{"formula": "intermetallic Ti2Mo2Pt", "sg": "I4/mmm", "xc": "DFT-PBEsol", "intrinsic resistivity at 300 K [μΩ·cm]": 21}
{"formula": "intermetallic Zr2RuRh", "sg": "Fm-3m", "xc": "DFT-PBEsol", "intrinsic resistivity at 300 K [μΩ·cm]": 28}
{"formula": "Hf3NbC4", "sg": "P4/mmm", "xc": "DFT-PBEsol", "intrinsic resistivity at 300 K [μΩ·cm]": 19}
{"formula": "molybdenum tin phosphide (Mo2SnP)", "sg": "Pmn21", "case": "on the lattice of Mo2AsP", "xc": "DFT-PBEsol", "intrinsic resistivity at 300 K [μΩ·cm]": 66}
{"formula": "intermetallic Sc2TiRh3", "sg": "P4/mmm", "xc": "DFT (r2SCAN)", "intrinsic resistivity at 300 K [μΩ·cm]": 29}
{"formula": "intermetallic ZrVMo", "sg": "P3m1", "xc": "DFT (r2SCAN)", "intrinsic resistivity at 300 K [μΩ·cm]": 34}
{"formula": "titanium vanadium indium carbide (TiVInC)", "sg": "P-3m1", "xc": "DFT (r2SCAN)", "intrinsic resistivity at 300 K [μΩ·cm]": 48}
{"formula": "titanium silver germanide (Ti6AgGe)", "sg": "P-6m2", "xc": "DFT (r2SCAN)", "remark": "doubtful", "intrinsic resistivity at 300 K [μΩ·cm]": 102}
{"formula": "intermetallic ZnScIrPt", "sg": "F-43m", "xc": "DFT-PBEsol", "intrinsic resistivity at 300 K [μΩ·cm]": 12}
{"formula": "ZrHfNb2N4", "sg": "P3m1", "xc": "DFT (r2SCAN)", "intrinsic resistivity at 300 K [μΩ·cm]": 69}
{"formula": "Hf3Ag", "sg": "P4/mmm", "xc": "DFT-PBEsol", "intrinsic resistivity at 300 K [μΩ·cm]": 38}
{"formula": "ScAuAg2", "sg": "P4mm", "xc": "DFT-PBEsol", "intrinsic resistivity at 300 K [μΩ·cm]": 13}